PET-OMat-S (machine-learned potential) predicts that cubic V6WGe [Pm-3, No. 200] has a formation enthalpy of -0.15 eV/atom.
DFT-r2SCAN gives hexagonal BaLaZn4 [P6/mmm, No. 191] a formation enthalpy of -0.31 eV/atom.
DFT-HSE06 gives cubic Ir7Ga [Fm-3m, No. 225] (remark: doubtful: it includes the strain energy of another functional's geometry) a formation enthalpy of -0.12 eV/atom.
DFT-r2SCAN gives CsAuO [Cmcm] a formation enthalpy of -0.92 eV/atom.